{"formula": "amorphous SiO2 surface with OH at an areal density of 4.1 nm⁻²", "case": "C atom (in a molecule with no bond to the surface; bonded to 3 H and C; C-C 1.52 Å) of intact adsorbed (2,4-dimethylpentadienyl)(ethylcyclopentadienyl)ruthenium, coverage 0.69 × 10¹⁴ cm⁻²", "xc": "r2SCAN on r2SCAN+rVV10 geometries", "remark": "one small patch, and a learned potential made the glass; the surface is metastable, as it has a lower form", "ground-state Bader charge of C [e]": -0.01, "Bader charge on C in the core-hole state, including the charge of the hole [e]": -1.10, "Bader electrons gained by the adsorbate upon core-hole creation (overestimates the charge transfer)": 0.04}
{"formula": "0.5 ML O(3-fold hollow)/Mo(110)-(2×1)", "case": "C atom (bonded to 3 H and Ga; one of 2 alike) of intact adsorbed GaMe3, coverage 0.89 × 10¹⁴ cm⁻²", "xc": "r2SCAN on r2SCAN+rVV10 geometries", "remark": "at best metastable, as a reacted form is lower", "ground-state Bader charge of C [e]": -0.36, "Bader charge on C in the core-hole state, including the charge of the hole [e]": -1.21, "Bader electrons gained by the adsorbate upon core-hole creation (overestimates the charge transfer)": 0.30, "highest minus lowest initial-state C 1s core-level shift (CLS) among like atoms [eV]": 0.12}
{"formula": "Ru(0001)-p(2×2)-O (θ = 1/4, hcp sites)", "case": "C atom (bonded to 3 H and Ga; C-Ga 1.97 Å; one of 2 alike) of intact adsorbed GaMe3, coverage 0.99 × 10¹⁴ cm⁻²", "xc": "r2SCAN on r2SCAN+rVV10 geometries", "remark": "at best metastable, as a reacted form is lower", "ground-state Bader charge of C [e]": -0.39, "Bader charge on C in the core-hole state, including the charge of the hole [e]": -1.22, "Bader electrons gained by the adsorbate upon core-hole creation (overestimates the charge transfer)": 0.29}
{"formula": "clean W(110)", "case": "C atom (in C6H15O3Si; bonded to 2 H, O and C; C-O 1.43 Å, C-C 1.51 Å) of reacted Si(OEt)4 (split into C6H15O3Si (on W) and C2H5O (on W)), coverage 0.88 × 10¹⁴ cm⁻²", "xc": "r2SCAN on r2SCAN+rVV10 geometries", "remark": "other products may be lower; the hole is probably overscreened in this small cell", "Bader charge on C in the core-hole state, including the charge of the hole [e]": -0.54, "Bader electrons gained by the adsorbate upon core-hole creation (overestimates the charge transfer)": 0.54}